DFT results

Task: estimate the r2SCAN result for cubic yttrium oxide fluoride (F-43m).
Answer: elastic constant C11 303 GPa, elastic constant C12 81.7 GPa and elastic constant C44 56.2 GPa